{"formula": "dissociation of CuBr⁻ into Cu and Br⁻ in the gas phase", "xc": "ωB97M-V//ωB97X-D3(BJ)", "remark": "not checked against measurements", "dissociation energy at 0 K [eV]": 1.34}
{"formula": "the reaction C2H5* → C2H4* + H* on Al-terminated RuAl(100) precovered with 9.3 Al per nm²", "case": "1.07 nm² cell", "xc": "harmonic transition-state theory on RPBE//rev-vdW-DF2", "log10 of the forward rate constant in s⁻¹ (200 °C)": -4.0, "log10 of the forward rate constant in s⁻¹ (300 °C)": -1.2, "log10 of the forward rate constant in s⁻¹ (400 °C)": 0.8, "log10 of the backward rate constant in s⁻¹ (300 °C, per site at unit coverages)": 4.6}
{"formula": "Cl on O's site in amorphous In-Ga-Zn oxide (In:Ga:Zn = 2:1:2)", "case": "at an O site originally bonded to Ga at 1.80 Å, Zn at 1.96 Å, In at 2.10 Å", "xc": "DFT-r2SCAN", "remark": "a learned potential made the glass; not checked against measurements; one site in one model; in a larger cell the conduction band may take its electrons", "transition level below conduction band (+1/-1) [eV]": -2.13}
{"formula": "cation-codoped polar orthorhombic HfO₂ containing Gd (3.12% of cation sites) and Ta (3.12% of cation sites)", "case": "fully relaxed, single Hf₃₀GdTaO₆₄ SQS", "xc": "r2SCAN+rVV10", "remark": "not checked against measurements", "Hill bulk modulus [GPa]": 224, "Hill shear modulus [GPa]": 118}
{"formula": "wurtzite ZnO", "sg": "No. 186", "case": "Mn at the Zn position, charge +2, spin 3/2, about Cs symmetry, nucleus: Mn with 4 O at 1.77 to 1.82 Å, part of the defect and with the most spin", "xc": "DD-PBE0 on HSE06 geometries", "remark": "transition-metal guests' couplings missed their lab check; the orbital term is left out, and may be large", "isotropic ⁵⁵Mn hyperfine coupling a [MHz]": -110, "axial ⁵⁵Mn hyperfine coupling b (A∥ = a + 2b) [MHz]": -27.6}
{"formula": "amorphous Si3N4 with 4.3 NH2 and 4.3 NH per nm²", "case": "reaction [C5H7O2]* + RuCp2 → C5H5* + [C5H7O2]Ru(C5H5) (RuCp2 = bis(cyclopentadienyl)ruthenium) at a full inhibitor layer of acetylacetone (enol) (bound by Hacac + NH2* → C5H7O2* + NH3; 3.4 per nm²), less one molecule per cell,, 1.16 nm² cell, gas at 10 Pa", "xc": "transition-state theory on ωB97M-V//r2SCAN+rVV10", "remark": "not checked against measurements; from a constrained structure, not a true saddle; its edge-sharing tetrahedra may be unusually reactive; one patch of a glass that a learned potential made; the final products' energy is unknown; the slab has a lower form; with estimated vibrations", "log10 of the net rate per site in s⁻¹, ignoring competing reactions (150 °C)": -61.4, "log10 of the net rate per site in s⁻¹, ignoring competing reactions (250 °C)": -49.8, "log10 of the net rate per site in s⁻¹, ignoring competing reactions (350 °C)": -41.9}
{"formula": "amorphous InGaZnO4", "case": "O atom (bonded to 1 In and 3 Zn; 2.74 Å from the defect) at interstitial H (charge -1; as H on metal; nearest metals In at 1.9 Å, In at 2.0 Å, Zn at 3.3 Å, Zn at 3.3 Å and Ga at 3.3 Å)", "xc": "HSE06 on r2SCAN geometries", "remark": "such values missed their lab check; a learned potential made the glass; usually not the lowest form at this charge", "quadrupole coupling C_Q of ¹⁷O [MHz]": 1.64}
{"formula": "pristine cobalt (0001) substrate", "case": "As atom (bonded to 3 Co of the surface) of reacted AsH3 (split into As (on Co) and 3 × H (on Co)), surface coverage 1.19 nm⁻²", "xc": "r2SCAN ΔSCF on r2SCAN+rVV10 geometries", "remark": "not checked against measurements; other products may be lower", "core-level As 3d5/2 binding-energy shift (relative to As bonded to 3 H in gaseous AsH3, after adding the adsorbate-free surface's work function) [eV]": -3.95, "initial-state part of the As 3d5/2 shift (relative to As bonded to 3 H in gaseous AsH3, after adding the adsorbate-free surface's work function) [eV]": 0.61, "final-state (screening) part of the As 3d5/2 shift (relative to As bonded to 3 H in gaseous AsH3, after adding the adsorbate-free surface's work function) [eV]": -4.56}
{"formula": "hydrogen-passivated Si(100)-2×1 surface with a single H on every dimer atom", "case": "C atom (in C8H11O2Si; bonded to H and 2 C; one of 5 alike) of the adsorbed product of the step Si-H* + SiPh(OMe)3 → Si-SiPh(OMe)2* + MeOH, surface coverage 0.85 nm⁻²", "xc": "HSE06 ΔSCF on r2SCAN+rVV10 geometries", "remark": "not checked against measurements; the product may have lower forms; less sure, as electrons probably drifted into a level that the hole pulls down", "core-level C 1s binding-energy shift (relative to C bonded to H and 2 C in gaseous SiPh(OMe)3, 1.39 and 1.40 Å from its heavy neighbours) [eV]": -0.80}
{"formula": "indium zinc oxide (amorphous, 2 In per 1 Zn)", "case": "Zn atom (bonded to 5 O at 1.96 to 2.35 Å), pristine, quenched model 2", "xc": "r2SCAN with semicore states", "remark": "such values missed their lab check; a learned potential made the glass", "quadrupole coupling C_Q of ⁶⁷Zn [MHz]": 13.0}
{"formula": "gas-phase dissociative ionization e⁻ + Ir(C5Me5)(CO)2 → Ir(CO)2⁺ + C5Me5 + 2 e⁻", "xc": "ωB97M-V//ωB97X-D3(BJ)", "remark": "not checked against measurements; a ground state's spin is unsure", "thermochemical threshold energy at 0 K [eV]": 12.55}
{"formula": "CH₂CHCH(CH₂)O* + O* -> CH₂CH(O)CHCH* + OH* on Ir (111)", "xc": "r2SCAN+rVV10//rev-vdW-DF2", "remark": "not checked against measurements", "reaction energy (each species adsorbed separately) [eV]": 0.23}
{"formula": "gas-phase oxidative-addition pathway from Co(CO)₃ + CH₃CH₂I to Co(C₂H₅)I(CO)₃", "xc": "PW6B95-D3(BJ)//ωB97X-D3(BJ)", "remark": "the same calculation in ωB97M-V missed its lab check on transition metals' reaction enthalpies; the path may end in a higher isomer of the product", "reaction enthalpy at 298 K [kJ/mol]": -79.8}
{"formula": "beta-Ga₂O₃", "sg": "No. 12", "case": "As at the O position, O site with 4 Ga ligands, mean bond length 2.01 Å, net spin moment 1 μB when the charge is +4 and 0 μB when it is +3", "xc": "r2SCAN + one-dimensional multiphonon theory with HSE06 coupling", "remark": "it has rearranged away from the named sites; one charge is never the lowest (negative U); an unsure charge correction; one vibration describes it poorly; other routes probably dominate; such values missed their lab check badly, and real capture can be far faster", "direct multiphonon capture cross-section at 300 K (electron capture at charge +4) [cm²]": 2.7e-16}
{"formula": "amorphous SiO2 with 4.1 OH per nm²", "case": "reaction O-H* + CoCp(CO)2 → O-Co(CO)2* + CpH (CoCp(CO)2 = dicarbonyl(cyclopentadienyl)cobalt), 1.45 nm² cell, gas at 10 Pa", "xc": "transition-state theory on rev-vdW-DF2//r2SCAN+rVV10", "remark": "this method missed its lab check on sticking probabilities; a lower path may exist; one patch of a glass that a learned potential made; other bonds change too; the slab has a lower form", "log10 of the net rate per site in s⁻¹, ignoring competing reactions (150 °C)": -14.2, "log10 of the net rate per site in s⁻¹, ignoring competing reactions (250 °C)": -11.5, "log10 of the net rate per site in s⁻¹, ignoring competing reactions (350 °C)": -9.7, "log10 of the net rate per site in s⁻¹, ignoring competing reactions (450 °C)": -8.4}
{"formula": "clean (110) surface of molybdenum", "case": "reaction InCp → C5H4In* + H* (by C-H scission; InCp = (cyclopentadienyl)indium), 1.12 nm² periodic slab, gas held at 10 Pa", "xc": "transition-state theory on optB88-vdW//r2SCAN+rVV10", "remark": "r2SCAN+rVV10 missed its lab check on sticking probabilities; a higher saddle may lie on the way; the adsorbed molecule has a nearly broken bond; with estimated vibrations", "log10 of the net rate per site in s⁻¹, ignoring competing reactions (150 °C)": 4.3, "log10 of the net rate per site in s⁻¹, ignoring competing reactions (250 °C)": 4.2, "log10 of the net rate per site in s⁻¹, ignoring competing reactions (350 °C)": 4.2, "log10 of the net rate per site in s⁻¹, ignoring competing reactions (450 °C)": 4.2}
{"formula": "cyclo-CCHCHCHCH adsorbed on the Co/Si-terminated CoSi₂(110) surface", "xc": "rev-vdW-DF2", "shortest bond from adsorbate C to surface Si [Å]": 1.91, "shortest bond from adsorbate C to surface Co [Å]": 2.05, "longest C-C bond length within the adsorbate [Å]": 1.51, "longest C-H bond length within the adsorbate [Å]": 1.10}
{"formula": "gas-phase dissociative electron attachment e⁻ + Ti(vinyl)Cl3 → Ti(vinyl)Cl2⁻ (rearranged) + Cl", "xc": "ωB97M-V//ωB97X-D3(BJ)", "remark": "not checked against measurements; unsure, as CCSD(T) disagrees", "thermochemical threshold energy at 0 K [eV]": 2.19}
{"formula": "ethylenediamine-promoted hydrolytic cleavage of the Si–N bond of Si(NH₂)₂(OH)-NHSiH₃ (a cluster representing silicon nitride) in water", "case": "associative pathway, 3 additional explicit waters, etchant concentration 1 mol/L", "xc": "ωB97M-V/SMD//B3LYP-D4", "remark": "this method missed its lab check; ωB97M-V's Si-N barriers are far below those from measured etch rates", "Gibbs energy barrier at 25 °C (largest rise from the reactants or any minimum reached first) [kJ/mol]": 65.7, "log10 of the Eyring rate per bond in s⁻¹ (25 °C, 1 mol/L of etchant)": 1.3, "log10 of the second-order Eyring rate constant per bond in L mol⁻¹ s⁻¹ (25 °C, dilute limit)": 1.3}
{"formula": "gaseous Sn(O2CH)2⁻", "case": "doublet, rearranged, anion of: bis(formato)tin", "xc": "ωB97X-D3(BJ)", "shortest Sn-O distance [Å]": 2.189}
{"formula": "amorphous 4:2:3 indium-gallium-zinc oxide", "case": "O atom (bonded to 2 In, 1 Ga and 1 Zn; to 2 In and 1 Zn without the defect; 3.60 Å from the defect) at interstitial H (charge -1; as a hydroxyl; nearest metals In at 2.3 Å, In at 2.5 Å, Zn at 2.5 Å, In at 2.6 Å and In at 2.8 Å)", "xc": "LAK on r2SCAN geometries", "remark": "such values missed their lab check; a learned potential made the glass; metals trap two of the electrons, and in HSE06 such forms are almost never as stable as charge +1", "quadrupole coupling C_Q of ¹⁷O [MHz]": 1.89}
{"formula": "gaseous AlMe3(CO)", "case": "name: carbonyltrimethylaluminium", "xc": "PBE0-D3(BJ)//ωB97X-D3(BJ)", "remark": "not checked against measurements", "vertical ionization energy [eV]": 9.23, "adiabatic ionization energy [eV]": 8.44, "adiabatic electron affinity [eV]": 0.70, "anion vertical detachment energy [eV]": 1.63}
{"formula": "cadmium solute at the Σ7 CSL symmetric tilt boundary (321)[1̄11] in fcc aluminum", "case": "1.19 nm² per solute atom", "xc": "DFT-r2SCAN", "remark": "not checked against measurements", "free-surface segregation energy from a substitutional site in bulk Al (negative if bound) (solute at its most stable site on either fracture surface) [eV]": -0.84}
{"formula": "the gas-phase reaction HfCl3(OSiH3) → HfCl2(OSiH3) + Cl", "xc": "a collision-limit estimate on CCSD(T)//PBE0-D3(BJ)", "remark": "not checked against measurements", "log10 of an upper bound on the high-pressure rate constant in s⁻¹ (200 °C)": -37.9, "log10 of an upper bound on the high-pressure rate constant in s⁻¹ (300 °C)": -28.2, "log10 of an upper bound on the high-pressure rate constant in s⁻¹ (400 °C)": -21.3}